Compound & Space group & System & Theory & Remark & Result \\
\hline
orthorhombic Cs₃TlBi₂ intermetallic & No. 72 & - & r2SCAN+rVV10 & - & magnetization M 0.00 μ_B/atom \\
monoclinic Zr₆Co₂N (zirconium cobalt nitride) & No. 12 & (203) surface plane & DFT (r2SCAN) & - & WF 3.46 eV \\
monoclinic AgCrF₄ (silver chromium fluoride) & No. 14 & - & HSE06 (on a learned potential's structures, which DFT didn't relax again where its forces were small, with any size correction from that potential's own relaxations, and in HSE06's lattice) & here with no correction for the supercell's size & HSE06 migration energy for vacancy-mediated F diffusion along the most favorable pathway 0.403 eV \\
Cu16Cd7GeSi8Se24S8 & Cm & (110) surface & DFT (r2SCAN) & may be polar & surface energy per unit area 0.51 J m⁻² \\